First-principles data

## Te3Se (C2/m)
r2SCAN+rVV10 results
mass density: 6.48 g/cm3
formation energy with respect to competing phases: 98 meV/atom
E_coh: 2.47 eV atom⁻¹
electronic density of states at the Fermi level N(EF): 0.51 per eV per atom

## monoclinic AlBS₃ (Cc, No. 9)
G0W0@r2SCAN results
G0W0-corrected r2SCAN minimum direct band gap: 3.66 eV
minimum direct gap minus fundamental gap from G0W0 on top of r2SCAN: 0.01 eV

## orthorhombic ZnGeN2 (Pna21), (210) surface
r2SCAN results
remark: may be polar
E_surf: 1.97 J m⁻²

## L10 ZrHg
PBEsol results
bulk modulus B: 117 GPa

## orthorhombic C₂ON₂ (Pbcn, No. 60)
r2SCAN results
volume per atom: 6.6 A^3/atom

## monoclinic cesium aluminum oxide (Cs₃AlO₃) (C2/m, No. 12), (11-2) facet
r2SCAN results
E_surf: 0.27 J m⁻²

## CuAuWTe4 (Ama2)
r2SCAN results
mass density: 7.38 g/cm3
formation energy with respect to competing phases: 47 meV/atom
E_coh: 3.54 eV atom⁻¹

## tetragonal Ag₂Sn₂Ge₃P₆ (I-42m, No. 121), temperature: 300, bands: hse06, carriers: holes, doping: 19
AMSET without the carriers' screening of phonons (r2SCAN's bands fitted to HSE06's, with spin-orbit coupling) results
Seebeck coefficient calculated with AMSET at 300 K and a hole concentration of 10¹⁹ cm⁻³: 249 μV/K
AMSET power factor S²σ at optimal hole doping at 300 K: 22.6 μW/(cm K²)
doping-optimised p-type AMSET power factor along the most favourable axis at 300 K: 33.9 μW/(cm K²)
AMSET peak σS² along the most favorable axis divided by σS² along the least favorable axis at equal p-type doping and 300 K: 2.0
figure of merit zT at 300 K and optimal hole doping, using an assumed value of κl: 0.52

## ZnTiN2 (P3m1)
r2SCANh results
optical permittivity ε_opt: 9.49
lowest zone-centre optical mode frequency: 63 1/cm
highest zone-centre vibrational frequency including the LO shift: 762 1/cm

## HgW6O18 (P6)
HSE06 results
volume per atom: 13.8 A^3/atom

## hexagonal TmBO₃ (P-62c, No. 190)
PBE0, of the electrons alone, at long wavelengths results
refractive index anisotropy (Δn): 0.040
refr. index: 1.701

## tetragonal ordered Hf₀.₅Ti₀.₅Nb₂ (P4/mmm, No. 123), (101) facet
r2SCAN results
E_surf: 1.98 J m⁻²